Calculated properties

Within HISS, the Te_O defect in wurtzite zinc oxide (μ_tot(q = +1) = 1 μB, μ_tot(q = 0) = 0 μB) (remark: such barriers missed their lab check, and real ones can be far lower) is found to have an electron capture barrier Eb (classical, CCD, initial charge state q = +1) of 0.78 eV, an electron capture barrier from Marcus theory (initial charge state +1) of 0.75 eV and a Marcus-theory energy barrier to hole capture, initial charge 0 of 0.12 eV. Within HSE06, the C_Al–V_O pair in alpha-alumina (μ_tot(q = +2) = 1 μB, μ_tot(q = +1) = 0 μB) (remark: one charge is never the lowest (negative U); a lower electronic state was found; one vibration describes it poorly; such barriers missed their lab check, and real ones can be far lower) is found to have an electron capture barrier Eb (classical, CCD, initial charge state q = +2) of 2.16 eV, an electron capture barrier from Marcus theory (initial charge state +2) of 0.57 eV, a classical activation energy for hole capture at charge +1, from the CC diagram of 0.02 eV and a Marcus-theory energy barrier to hole capture, initial charge +1 of 0.00 eV. The Cl_Se defect in 2H-tungsten diselenide (μ_tot(q = +1) = 0 μB, μ_tot(q = 0) = 1 μB) was studied in HSE06 (remark: from an extrapolated curve; such barriers missed their lab check, and real ones can be far lower), where its electron capture barrier Eb (classical, CCD, initial charge state q = +1) equals 0.00 eV. Within HISS, Mg on Hf's site next to a vacancy of O in HfZrO4 [Pc] (on the O site with 2 Hf + 1 Zr neighbours at a mean 2.11 Å, net spin 0 μB at charge +2 and 1 μB at charge +1) (remark: a lower electronic state was found; one charge is never the lowest (negative U); one vibration describes it poorly; the carrier changes its orbital on the way; the host also self-traps holes; such barriers missed their lab check, and real ones can be far lower) is found to have a classical activation energy for hole capture at charge +1, from the CC diagram of 0.64 eV and a Marcus-theory energy barrier to hole capture, initial charge +1 of 0.32 eV.